{"compound": "InGaZnO4 (amorphous, low density, 4.75 g/cm³)", "system": "In atom (bonded to 5 O at 2.10 to 2.21 Å), quenched structure 4, no defects", "method": "r²SCAN", "remark": "such values missed their lab check, which had only other elements; a learned potential made the glass", "¹¹⁵In C_Q [MHz]": -175, "asymmetry parameter of the nuclear quadrupole interaction": 0.48}